First-principles data

Crystal	Space group	Method	Result
MgPt7Sb2P2	I4/mmm, No. 139	DFT-r2SCAN	average interband ε₂ between 800 and 2500 nm 45
Ba2(C2O4)2·7H2O	C2/c, No. 15	r²SCAN+rVV10	C11 63.4 GPa; C12 30.0 GPa; C13 42.3 GPa; C22 41.2 GPa; C23 32.3 GPa; C33 89.6 GPa
AgCrSnSe2S2	Imm2, No. 44	DFT-r2SCAN	energy separation to the next valence band of the same spin 0.06 eV
RbTl2CuCl5	I422, No. 97	r²SCAN+U+rVV10	number of electrons in occupied 4p states per Rb atom 6.0; VBM-referenced center of mass of the occupied Rb 4p partial DOS -9.33 eV; number of electrons in occupied 6s states per Tl atom 1.9; VBM-referenced center of mass of the occupied Tl 6s partial DOS -3.12 eV; number of electrons in occupied 6p states per Tl atom 0.8; number of electrons in occupied 3d states per Cu atom 9.4
Sr3Ni2	Cmmm, No. 65	DFT-r2SCAN	strontium 4d density of states at the Fermi energy per eV per strontium atom 0.40; nickel 3d density of states at the Fermi energy per eV per nickel atom 0.52
Ba2PaScAs4	P2/m, No. 10	r²SCAN+rVV10	V_zz(Sc) 0.46 ×10²¹ V/m²; EFG asymmetry parameter η at the Sc site 0.42; Sc NQCC (absolute value) 2.44 MHz; highest pure quadrupole resonance frequency of scandium 0.515 MHz
TaCoAl5	P4/mmm, No. 123	DFT-r2SCAN	bare conduction-electron plasma energy E_p 4.94 eV; lowest principal unscreened plasma frequency 3.63 eV; lowest plasmon energy 17.80 eV; solar absorptivity of the opaque material 43 %; visible light transmittance of a 10 nm film 28 %; spectral width of the indefinite-permittivity range 0.00 eV
RbAlThSe4	P21/m, No. 11	r²SCAN+rVV10	average Bader volume of Rb 28.9 Å^3; average Bader volume of Al 5.7 Å^3; average Bader volume of Th 22.1 Å^3; average Bader volume of Se 37.6 Å^3